Calculated properties

SevenNet-0 (machine-learned potential) predicts that Ag7In3 [C2/m] has a volume of 19.4 Å³ per atom.
HSE12s predicts that PbMg2Cl6 [P-31m] (+3.38% shear strain between [1-100] and [11-20]) has a calculated smallest direct gap of 5.276 eV and a median energy of the optical transitions of 10.39 eV.
HSE06 gives gold silver antimonide (Au₅Ag₄Sb) [P3m1] (at 4 GPa) a calculated band gap of 0.00 eV.
rev-vdW-DF2 predicts that sulfur(IV) oxide (SO₂) [P1] has a calculated smallest direct gap of 2.975 eV.
rVV10+SOC predicts that BaIrO2 [Cmcm] (-1% biaxial strain in the (010) plane) has a density of states within about 0.2 eV of the Fermi level of 0.396 states/eV per atom.
MACE-MPA-0 (machine-learned potential) predicts that copper indium tin oxide (CuInSn₂O₆) [R3] (+1% uniaxial strain along [11-20]) has a volume of 12.8 Å³ per atom.
HSE06 predicts that barium chromium oxide (BaCr₂O₅) [Pmmn] (+4.5% uniaxial strain along [001]) has a calculated smallest direct gap of 2.814 eV, an energy relative to the unstrained cell of 4.607 meV/atom and a uniaxial stress, positive in tension of 2.374 GPa.
PBEsol gives HgInAsS [R3m] a density of 6.502 g/cm³, a mean distance to the nearest neighbour of 2.541 Å, a lattice constant a of 4.252 Å, a lattice constant c of 20.66 Å and a mean distance from the Hg site to its 4 nearest neighbours of 2.617 Å.
PBEsol gives K₂Al₂Se₃S [Pm] a mean electron mass of 0.31 electron masses.
r2SCAN gives the Ti-Mo compound TiMo [P4/nmm] a density of 7.405 g/cm³, a mean distance to the nearest neighbour of 2.712 Å, a lattice constant a of 3.144 Å, a lattice constant c of 6.524 Å and a mean distance from the Ti site to its 8 nearest neighbours of 2.806 Å.
HSE06+BSE predicts that SrMg₂Sb₂O₈ [R3̄] has a binding energy of the lowest direct exciton of 0.854 eV, an energy of the lowest bright exciton of 3.036 eV and a refractive index at 589 nm with excitons of 1.968.
r2SCAN gives Nb4V2Mo3 [P-3m1] a volume of 16.1 Å³ per atom.
r2SCAN predicts that SrLaCu2Al12 [I4/mmm] (on the lattice of SrLaCu2Ga12) has a density of states within about 0.4 eV of the Fermi level of 0.246 states/eV per atom.
TASK predicts that cadmium titanium nitride (CdTiN₂) [P3m1] has a hole mass (harmonic mean over directions) of 0.402 m_e.
r2SCAN gives lanthanum iron rhodium germanide (La₂FeRhGe₄) [Amm2] (+1.5% biaxial strain in the (010) plane, other dimensions held) a mean distance to the nearest neighbour of 2.649 Å, a shortest distance from La to its first shell of neighbours of 3.256 Å and a longest distance from La to its first shell of neighbours of 3.750 Å.
HSEsol predicts that a two-dimensional (2D) nanosheet of niobium molybdenum sulfide (NbMoS₄) has a calculated band gap of 0.00 eV.
r2SCAN predicts that BaTl₂Se₂O₈ [R3̄m] has an energy of formation of -1.36 eV per atom.
r2SCAN+D3(BJ) predicts that C₃₆H₃₀Te₆ [P1̄] has an energy of formation of 0.08 eV per atom.
SevenNet-0 (machine-learned potential) predicts that magnesium indium aluminum selenide (MgInAlSe₄) [I4̄] has an elastic constant C44 of 21.84 GPa, a Poisson's ratio (Hill average) of 0.270, a longitudinal speed of sound in a polycrystal of 3.406 km/s, a transverse speed of sound in a polycrystal of 1.912 km/s and an elastic Debye temperature of 208.2 K.
vdW-DF-cx predicts that GeZrO₃ [R3m] (remark: without LO-TO splitting) has a top optical phonon of 635 cm⁻¹.
DD-PBE0 predicts that C6Cl2N2S4 [P21/c] (+2.4% biaxial strain in the (001) plane) has a calculated smallest direct gap of 2.192 eV.
HSE06+D3 gives MoH3F3 [R3m] (at 8 GPa) a mean electron mass of 2.47 electron masses.
PBEsol predicts that barium orthosilicate (Ba₂SiO₄) [P2₁/m] (-2.4% biaxial strain in the (100) plane) has an energy relative to the unstrained cell of 5.965 meV/atom and a mean in-plane stress, positive in tension of -2.192 GPa.
MS-B86bl predicts that cesium rubidium chromium fluoride (Cs₂RbCrF₆) [Fm3̄m] has a calculated band gap of 3.36 eV.